{"formula": "B/Al3Ta(110) (Al-terminated surface)", "case": "1.4 B atoms/nm², most stable site", "xc": "rev-vdW-DF2", "lowest of the three vibrational frequencies of B (host atoms fixed) [cm-1]": 357, "wavenumber ν̃ of the second highest of three localised boron vibrations in a static lattice [cm-1]": 486, "frozen-host frequency of the hardest of the three vibrational modes of the boron atom [cm-1]": 493}
{"formula": "saddle point for B migration into the Rh(111) surface", "case": "1.8 B atoms/nm², between its most stable site up to 2.15 Å deep and that 2.15 to 4.3 Å deep", "xc": "rev-vdW-DF2", "frequency ν of the softer of the two B vibrations perpendicular to the diffusion path, host held fixed [cm-1]": 827, "vibrational wavenumber of B in the frozen host (upper of two modes normal to the path) [cm-1]": 829}